HSE06 on r2SCAN geometries run on amorphous mixed oxide of indium, gallium and zinc in the atomic proportions 3:1:2, In atom (bonded to 6 O; 3.73 Å from the defect) at an O vacancy holding one H (charge -1; as H on metal; the missing O was bonded to 3 In and 1 Ga; nearest metals In at 2.0 Å, Ga at 2.1 Å, In at 2.2 Å, In at 2.2 Å and Zn at 3.3 Å) (remark: such values missed their lab check, which had only other elements; a learned potential made the glass; it may ionize in a larger cell; metals trap two of the electrons, and in HSE06 such forms are almost never as stable as charge +1) finished: quadrupole coupling C_Q of ¹¹⁵In = -431 MHz
HSE06 on r2SCAN geometries run on amorphous In-Ga-Zn oxide (In:Ga:Zn = 1:4:1), In atom (bonded to 6 O at 2.14 to 2.44 Å), defect-free, quenched sample 3 (remark: such values missed their lab check, which had only other elements; a learned potential made the glass) finished: quadrupole coupling C_Q of ¹¹⁵In = 166 MHz
DFT (r2SCAN) run on amorphous In-Zn-O with In:Zn = 5:1, In atom (bonded to 6 O at 2.14 to 2.46 Å), defect-free, quenched sample 4 (remark: such values missed their lab check, which had only other elements; a learned potential made the glass) finished: quadrupole coupling C_Q of ¹¹⁵In = -62 MHz, field-gradient asymmetry η = 0.64
HSE06 on r2SCAN geometries run on amorphous In-Ga-O with In:Ga = 1:1, In atom (bonded to 5 O; 3.91 Å from the defect) at interstitial H (charge +1; as a hydroxyl; nearest metals Ga at 2.3 Å, Ga at 2.4 Å, Ga at 2.7 Å, Ga at 2.8 Å and In at 2.9 Å) (remark: such values missed their lab check, which had only other elements; a learned potential made the glass) finished: quadrupole coupling C_Q of ¹¹⁵In = 140 MHz
LAK on r2SCAN geometries run on amorphous In-Ga-Zn oxide (In:Ga:Zn = 4:1:1), In atom (bonded to 5 O; 2.66 Å from the defect) at interstitial H (charge -1; as a hydroxyl; nearest metals Ga at 2.4 Å, In at 2.7 Å, In at 2.7 Å, In at 2.9 Å and In at 3.1 Å) (remark: such values missed their lab check, which had only other elements; a learned potential made the glass; metals trap two of the electrons, and in HSE06 such forms are almost never as stable as charge +1; includes a lasting rearrangement of the glass) finished: quadrupole coupling C_Q of ¹¹⁵In = 370 MHz
DFT (r2SCAN) run on amorphous In-Zn oxide (In:Zn = 2:1), In atom (bonded to 4 O and 1 H; to 6 O without the defect; 1.92 Å from the defect) at interstitial H (charge -1; as H on metal; nearest metals In at 1.9 Å, In at 1.9 Å, In at 2.5 Å, In at 3.1 Å and In at 3.4 Å) (remark: such values missed their lab check, which had only other elements; a learned potential made the glass; the structure isn't a minimum in HSE06; usually not the lowest form at this charge; includes a lasting rearrangement of the glass) finished: quadrupole coupling C_Q of ¹¹⁵In = 218 MHz, field-gradient asymmetry η = 0.28
DFT (r2SCAN) run on amorphous In-Ga oxide (In:Ga = 2:1), In atom (bonded to 5 O and 1 H; to 6 O without the defect; 2.00 Å from the defect) at interstitial H (charge -1; as H on metal; nearest metals In at 2.0 Å, In at 2.0 Å, Ga at 3.0 Å, Ga at 3.2 Å and In at 3.5 Å) (remark: such values missed their lab check, which had only other elements; a learned potential made the glass; usually not the lowest form at this charge; includes a lasting rearrangement of the glass) finished: quadrupole coupling C_Q of ¹¹⁵In = 204 MHz, field-gradient asymmetry η = 0.74
HSE06 on r2SCAN geometries run on amorphous mixed oxide of indium, gallium and zinc in the atomic proportions 3:2:1, In atom (bonded to 5 O; to 6 O without the defect; 2.26 Å from the defect) at an O vacancy (charge +2; the missing O was bonded to 2 In, 1 Ga and 1 Zn; nearest metals In at 2.3 Å, In at 2.3 Å, Ga at 2.3 Å, Zn at 2.4 Å and Ga at 3.6 Å) (remark: such values missed their lab check, which had only other elements; a learned potential made the glass; includes a lasting rearrangement of the glass) finished: quadrupole coupling C_Q of ¹¹⁵In = -311 MHz